DFT results

Q: What does HISS give for an O dangling bond (backed by one Al) near the interface of amorphous Al2O3 on monolayer MoS2 (0.3 Å into the amorphous Al2O3 from interface 2) (remark: one site in one model; a metastable level in HSE06; includes a wider rearrangement of the stack; the carrier is trapped on other atoms nearby; not converged with the cell's size; the same calculation in HSE06 missed its lab check)?
A: The +1/0 transition energy above the valence-band top of single-layer MoS2 is 1.83 eV.

Task: estimate the HSE06+D3(BJ) result for H at an interstitial site near the interface between the MoS2 monolayer and its amorphous HfO2 overlayer (site in a-HfO2 at 0.2 Å from interface no. 1, bound to 1 O in the +1 state and to 1 Hf in the -1 state) (remark: one site in one model; one charge is only metastable; this method missed its lab check).
Answer: +1/-1 transition energy above the valence-band top of single-layer MoS2 2.72 eV, transition level below conduction band of monolayer MoS2 (+1/-1) -0.60 eV, trap energy ET − EV for the +1/-1 transition, with respect to the a-HfO2 valence band 3.54 eV and conduction band minimum of amorphous HfO2 minus the (+1/-1) charge transition level 2.01 eV

Q: What does HISS give for an O vacancy near the interface of amorphous SiO2 on monolayer MoS2 (distance to interface 1 = 2.7 Å, in a-SiO2, Si coordination number 2) (remark: one site in one model; one charge is only metastable; the same calculation in HSE06 missed its lab check)?
A: The +1/0 transition energy above the valence-band top of single-layer MoS2 is -0.26 eV.